r2SCAN+SOC predicts that the (100) Ga2CuPdCa surface [I-4m2] (4.2 Å thick film) has a surface energy per unit area of 1.05 J/m2.

DFT-HSE06 gives the (110) Al5PtRh4 surface [P4/mmm] (8.3 Å thick film) (remark: doubtful: it includes the strain energy of another functional's geometry) a surface energy per unit area of 1.87 J/m2.

DFT-r2SCAN predicts that the (110) Al2SiSe surface [I-42d] (10.1 Å thick film) has a surface energy per unit area of 0.79 J/m2.

HISS+SOC gives the (110) Bi2SnHg surface [Fm-3m] (13.5 Å thick film) (remark: doubtful: it includes the strain energy of another functional's geometry) a surface energy per unit area of 0.19 J/m2.

DFT-r2SCAN predicts that the (10-10) WV2 surface [P-3m1] (14.7 Å thick film) has a surface energy per unit area of 3.13 J/m2.

DFT-PBEsol predicts that the (001) TaKO3 surface [C2/c] (10.5 Å thick film) has a surface energy per unit area of 0.61 J/m2.

DFT-HSE06 predicts that the (100) Bi4Sc5Se surface [I4/mmm] (8.3 Å thick film) (remark: doubtful: it includes the strain energy of another functional's geometry) has a surface energy per unit area of 0.91 J/m2.

DFT-PBEsol predicts that the (11-20) MoTi2HfN4 surface [P-3m1] (7.3 Å thick film) has a surface energy per unit area of 2.46 J/m2.